First-principles data

When YbFe6Ge6 (P6/mmm) is calculated with r2SCAN meta-GGA, the enthalpy of formation is -0.20 eV atom⁻¹.